* Ga3AlIn2Sb6 [Cm]: r2SCAN meta-GGA mean distance from In to its 5 nearest neighbours 3.032 Å
* Br1 Cd1 In1 S2 [#12]: DFT (PBE) mean distance from In to its 5 nearest neighbours 2.650 Å